Simulation summary

With r²SCAN+rVV10 with HSE06 band edges, we obtain for a C2/m AlWO4 (20-1)/F-43m ZnSe (110) junction a valence band step from ZnSe to AlWO4 of -1.71 eV and a conduction band step from ZnSe to AlWO4 of -1.73 eV.
Calculations on Pm-3m KHgF3(100) on P4/nmm BaZrN2(001) with r²SCAN+rVV10 with HSE06 band edges yield a valence band step from BaZrN2 to KHgF3 of -1.78 eV and a conduction band step from BaZrN2 to KHgF3 of -1.60 eV.
Calculations on a R-3c NaNO3 (0001)/R-3 ZnGeO3 (0001) junction with r²SCAN+rVV10 with HSE06 band edges yield a valence band step from ZnGeO3 to NaNO3 of -0.587 eV and a conduction band step from ZnGeO3 to NaNO3 of 0.0808 eV.
With r²SCAN+rVV10 with HSE06 band edges, we obtain for a F-43m BP (110)/R-3m CuInO2 (01-12) junction a valence band step from CuInO2 to BP of 0.429 eV and a conduction band step from CuInO2 to BP of 0.692 eV.
Calculations on Fm-3m NaCl(100) on R3m BaTiO3(11-20) with r²SCAN+rVV10 with HSE06 band edges yield a valence band step from BaTiO3 to NaCl of -0.565 eV and a conduction band step from BaTiO3 to NaCl of 2.45 eV.
Calculations on a R-3m MgAl2Se4 (0001)/P-4m2 AlInP2 (100) [zincblende (110)] junction with r²SCAN+rVV10 with HSE06 band edges yield a valence band step from AlInP2 to MgAl2Se4 of 0.129 eV and a conduction band step from AlInP2 to MgAl2Se4 of -0.0990 eV.
Calculations on F-43m InSb(110) on Fm-3m HgF2(110) with r²SCAN+rVV10 with HSE06 band edges yield a valence band step from HgF2 to InSb of 2.77 eV and a conduction band step from HgF2 to InSb of 0.500 eV.
With r²SCAN+rVV10 with HSE06 band edges, we obtain for a Pnma LaInO3 (110)/R-3m Al4C3 (0001) junction a valence band step from Al4C3 to LaInO3 of -2.44 eV and a conduction band step from Al4C3 to LaInO3 of -0.229 eV.
With r²SCAN+rVV10 with HSE06 band edges, we obtain for a P4/nmm ThOS (001)/P21/m HfS3 (001) junction a valence band step from HfS3 to ThOS of -0.0766 eV and a conduction band step from HfS3 to ThOS of -0.167 eV.
Calculations on a Pnnm RuAs2 (001)/P63/mmc MoS2 (0001) junction with r²SCAN+rVV10 with HSE06 band edges yield a valence band step from MoS2 to RuAs2 of 0.0329 eV and a conduction band step from MoS2 to RuAs2 of -0.415 eV.
Calculations on a P-421m BaS3 (001)/Fm-3m SrPo (100) junction with r²SCAN+rVV10 with HSE06 band edges yield a valence band step from SrPo to BaS3 of -2.36 eV and a conduction band step from SrPo to BaS3 of -1.40 eV.
Calculations on a R-3m SnSb2Te4 (0001)/Pnma Sb2S3 (100) junction with r²SCAN+rVV10 with HSE06 band edges yield a valence band step from Sb2S3 to SnSb2Te4 of 0.799 eV and a conduction band step from Sb2S3 to SnSb2Te4 of -0.767 eV.